r2SCAN gives a 2D sheet of Sb6S4Se2Te3 a calculated largest gap near E_F of 0.810 eV and a calculated energy separation between the highest filled and lowest empty states of 0.810 eV. HSE06 predicts that the point defect Te_Se^{0} (site 4 of 5) in Zn6Se5Te [Cm, #8] (36-atom supercell) has a calculated largest gap near E_F of 2.119 eV and a calculated energy separation between the highest filled and lowest empty states of 2.119 eV. PBEsol predicts that the point defect Al_Te in Rb2TeCl2Br4 [I4/m, #87] (substituted fraction x = 1/4) has a calculated largest gap near E_F of 2.096 eV and a calculated energy separation between the highest filled and lowest empty states of 0.000 eV. HSEsol gives TlHSnF6 [P1, #1] a calculated largest gap near E_F of 5.576 eV and a calculated energy separation between the highest filled and lowest empty states of 5.576 eV. HSE06 predicts that a neutral Cd vacancy in SrPbCdO2Cl2 [Cm] (28-atom cell) has a calculated largest gap near E_F of 2.719 eV, a calculated energy separation between the highest filled and lowest empty states of 0.959 eV, a total spin magnetic moment of the cell of 2 μ_B and a maximum site-projected spin moment of 0.583 μ_B. PBEsol gives LuInO3 [Pnma] a calculated largest gap near E_F of 2.549 eV and a calculated energy separation between the highest filled and lowest empty states of 2.549 eV. r2SCAN+rVV10 gives a neutral Cs vacancy in CsH6AsC2Se2 [C2/c] (48-atom cell) a calculated largest gap near E_F of 2.751 eV and a calculated energy separation between the highest filled and lowest empty states of 0.000 eV. PBE0 gives the point defect H_i^{0} in Sc6IrO12 [R-3, #148] (38-atom supercell) a calculated largest gap near E_F of 2.296 eV, a calculated energy separation between the highest filled and lowest empty states of 2.058 eV, a total spin magnetic moment of the cell of 5 μ_B and a maximum site-projected spin moment of 1.420 μ_B. r2SCAN predicts that the point defect Vac_O^{0} (site 2 of 4) in ZnV2O4 [R3m, #160] (28-atom supercell) has a calculated largest gap near E_F of 0.352 eV and a calculated energy separation between the highest filled and lowest empty states of 0.000 eV. r2SCAN gives the point defect Ge_Ga (site 2 of 6) in a sheet of Ga6Te5Se (substituted fraction x = 1/18) a calculated largest gap near E_F of 0.861 eV and a calculated energy separation between the highest filled and lowest empty states of 0.000 eV. HSE06 gives Sb substituting for P (site 8 of 8) in InGa7P8 [R3m] (1 in 24) a calculated largest gap near E_F of 1.937 eV and a calculated energy separation between the highest filled and lowest empty states of 1.937 eV. HSE06 predicts that CuAlSeTe [I212121] has a calculated largest gap near E_F of 1.835 eV and a calculated energy separation between the highest filled and lowest empty states of 1.835 eV.